First-principles data

substitutional F on the O site in amorphous Ga-Zn-O (Ga:Zn = 1:2) (first shell of the O site before the defect is introduced: Ga at 1.85 Å, Zn at 1.97, 2.02 and 2.12 Å) was studied in DFT (r2SCAN) (remark: a learned potential made the glass; not checked against measurements; one site in one model), where its Fermi level, counted upwards from the conduction band minimum, at which the ion takes two electrons and parts into a neutral O vacancy and a distant ion (charge +1) equals 0.50 eV.